Simulation summary

Within ωB97M-V//ωB97X-D3(BJ), the gas-phase dissociation PCl2(OEt)⁻ → PCl(OEt) + Cl⁻ (remark: not checked against measurements) is found to have a dissociation energy at 0 K of 0.83 eV.
Within ωB97M-V//ωB97X-D3(BJ), the gas-phase dissociation RhCp(C2Me2)⁻ → Rh(C2Me2)⁻ + Cp (C2Me2: 2-butyne) (remark: not checked against measurements) is found to have a dissociation energy at 0 K of 4.07 eV.
the dissociation of FeBr(CO)⁻ into Fe(CO) and Br⁻ in the gas phase was studied in ωB97M-V//ωB97X-D3(BJ) (remark: not checked against measurements; spin-contaminated; a ground state's spin is unsure), where its dissociation energy at 0 K equals 2.57 eV.
Within ωB97M-V//ωB97X-D3(BJ), the gas-phase dissociation HfCl2Br2⁻ → HfClBr2 + Cl⁻ (remark: not checked against measurements) is found to have a dissociation energy at 0 K of 2.91 eV.